Simulation summary

[r²SCAN] CrBAsO [Pmc21]: volume dependence of the magnetic moment, ∂ln m/∂ln V = 0.60, bulk modulus −V(∂P/∂V) = 119 GPa
[r²SCAN] Ba3Au [Pnma, No. 62]: volume dependence of the magnetic moment, ∂ln m/∂ln V = 0.16, bulk modulus −V(∂P/∂V) = 12.0 GPa
[r²SCAN] BaSr4Ca15 [P4/mmm]: volume dependence of the magnetic moment, ∂ln m/∂ln V = 0.26, bulk modulus −V(∂P/∂V) = 15.5 GPa
[r²SCAN] MoFe2 Laves phase: volume dependence of the magnetic moment, ∂ln m/∂ln V = 0.93, bulk modulus −V(∂P/∂V) = 200 GPa
[r²SCAN] Hf2ZrFeCu2Al3 [Amm2, No. 38]: volume dependence of the magnetic moment, ∂ln m/∂ln V = 3.57, bulk modulus −V(∂P/∂V) = 132 GPa
[r²SCAN] Sc2NbSi2 [P4/mbm, No. 127]: volume dependence of the magnetic moment, ∂ln m/∂ln V = 2.69, bulk modulus −V(∂P/∂V) = 113 GPa
[r²SCAN] Mn2N (dimanganese nitride) [P-31m, No. 162]: volume dependence of the magnetic moment, ∂ln m/∂ln V = 0.93, bulk modulus −V(∂P/∂V) = 106 GPa
[r²SCAN] Ba2DyCu3O7 [Pmmm] (remark: 4f moments left out): volume dependence of the magnetic moment, ∂ln m/∂ln V = 0.66, bulk modulus −V(∂P/∂V) = 122 GPa
[r²SCAN] Sc5ZrIn2 [Pbam, No. 55]: volume dependence of the magnetic moment, ∂ln m/∂ln V = 0.51, bulk modulus −V(∂P/∂V) = 69.8 GPa
[r²SCAN] MnGa [R-3m, No. 166]: volume dependence of the magnetic moment, ∂ln m/∂ln V = 0.97, bulk modulus −V(∂P/∂V) = 80.8 GPa
[r²SCAN] FePd2 [I4/mmm, No. 139]: volume dependence of the magnetic moment, ∂ln m/∂ln V = 0.13, bulk modulus −V(∂P/∂V) = 169 GPa
[r²SCAN] CoNi4Rh4 [I4/mmm]: volume dependence of the magnetic moment, ∂ln m/∂ln V = 1.55, bulk modulus −V(∂P/∂V) = 224 GPa
[r²SCAN] Zr2CrPt9 [P4/mmm, No. 123]: volume dependence of the magnetic moment, ∂ln m/∂ln V = 0.51, bulk modulus −V(∂P/∂V) = 234 GPa
[r²SCAN] Bi2V3S6 [P63/mcm]: volume dependence of the magnetic moment, ∂ln m/∂ln V = 5.56, bulk modulus −V(∂P/∂V) = 55.8 GPa
[r²SCAN] HfZrCoNi [Amm2, No. 38]: volume dependence of the magnetic moment, ∂ln m/∂ln V = 4.05, bulk modulus −V(∂P/∂V) = 146 GPa
[r²SCAN] Sc2FeGa3 [P63/mmc, No. 194]: volume dependence of the magnetic moment, ∂ln m/∂ln V = 1.15, bulk modulus −V(∂P/∂V) = 96.4 GPa
[r²SCAN] NiCu [Fd-3m]: volume dependence of the magnetic moment, ∂ln m/∂ln V = 2.78, bulk modulus −V(∂P/∂V) = 187 GPa
[r²SCAN] Ca2YIrO6 [P21/c, No. 14]: volume dependence of the magnetic moment, ∂ln m/∂ln V = 0.05, bulk modulus −V(∂P/∂V) = 153 GPa
[r²SCAN] V2CrB6 [P6/mmm, No. 191]: volume dependence of the magnetic moment, ∂ln m/∂ln V = 2.38, bulk modulus −V(∂P/∂V) = 267 GPa
[r²SCAN] Sc12Ni6In [Im-3, No. 204]: volume dependence of the magnetic moment, ∂ln m/∂ln V = 0.46, bulk modulus −V(∂P/∂V) = 80.6 GPa
[r²SCAN] Mn3Pt4Ga [I4/mmm, No. 139]: volume dependence of the magnetic moment, ∂ln m/∂ln V = 0.40, bulk modulus −V(∂P/∂V) = 183 GPa
[r²SCAN] Y2CoAs [Amm2, No. 38]: volume dependence of the magnetic moment, ∂ln m/∂ln V = 0.93, bulk modulus −V(∂P/∂V) = 81.4 GPa
[r²SCAN] Ni13Pd2 [P-1, No. 2]: volume dependence of the magnetic moment, ∂ln m/∂ln V = 0.66, bulk modulus −V(∂P/∂V) = 200 GPa
[r²SCAN] D023 MnPd3: volume dependence of the magnetic moment, ∂ln m/∂ln V = 0.21, bulk modulus −V(∂P/∂V) = 162 GPa
[r²SCAN] CoPt4 [R-3m, No. 166]: volume dependence of the magnetic moment, ∂ln m/∂ln V = 0.29, bulk modulus −V(∂P/∂V) = 251 GPa
[r²SCAN] Zr4Co3Ni [Pmm2, No. 25]: volume dependence of the magnetic moment, ∂ln m/∂ln V = 4.16, bulk modulus −V(∂P/∂V) = 129 GPa
[r²SCAN] Ba2SrMg [P4mm, No. 99]: volume dependence of the magnetic moment, ∂ln m/∂ln V = 0.20, bulk modulus −V(∂P/∂V) = 11.9 GPa
[r²SCAN] La4Ge2Bi [I-42d, No. 122]: volume dependence of the magnetic moment, ∂ln m/∂ln V = 7.32, bulk modulus −V(∂P/∂V) = 47.8 GPa
[r²SCAN] Sr5Si2Sb [I4/mcm, No. 140]: volume dependence of the magnetic moment, ∂ln m/∂ln V = -0.11, bulk modulus −V(∂P/∂V) = 35.1 GPa
[r²SCAN] VFeRhZn [F-43m]: volume dependence of the magnetic moment, ∂ln m/∂ln V = 2.44, bulk modulus −V(∂P/∂V) = 177 GPa
[r²SCAN] Cr3Rh5 [Cmmm]: volume dependence of the magnetic moment, ∂ln m/∂ln V = 1.31, bulk modulus −V(∂P/∂V) = 206 GPa
[r²SCAN] LaFe6Al6 [Immm, No. 71]: volume dependence of the magnetic moment, ∂ln m/∂ln V = 1.31, bulk modulus −V(∂P/∂V) = 110 GPa